Calculated properties

Crystal	System	Functional	Remark	Quadrupole coupling C_Q of ¹⁷O [MHz]	Field-gradient asymmetry η
amorphous InGaZnO4 quenched at 3 K/ps	O atom (bonded to 3 Ga; 2.90 Å from the defect) at interstitial H (charge -1; as H on metal; nearest metals Zn at 1.7 Å, Zn at 1.9 Å, In at 2.2 Å, Ga at 2.7 Å and Ga at 3.1 Å)	DFT-r2SCAN	such values missed their lab check; a learned potential made the glass; usually not the lowest form at this charge; includes a lasting rearrangement of the glass	5.62	0.49